Simulation summary

crystal, system, theory, remark, Ga 2p binding energy relative to the average for gallium in the defect-free film [eV]
amorphous InGaZnO4 (cooled at 270 K/ps), "Ga atom (neighbours O at 1.88, 1.95, 1.99 and 1.99 Å; H at 1.68 Å; nearest metal Ga at 2.80 Å; 1.68 Å from the defect) at an O vacancy holding one H (charge -1; as H on metal; the missing O was bonded to 1 In, 1 Ga and 2 Zn; nearest metals Ga at 1.9 Å, In at 2.2 Å, Zn at 2.2 Å, Zn at 2.7 Å and Zn at 3.6 Å)", HSE06 ΔSCF on r2SCAN geometries, "not checked against measurements; a learned potential made the glass; it may ionize in a larger cell; metals trap two of the electrons, and in HSE06 such forms are almost never as stable as charge +1; without the cell's charged background, about 0.2 eV higher per unit of positive charge", -0.14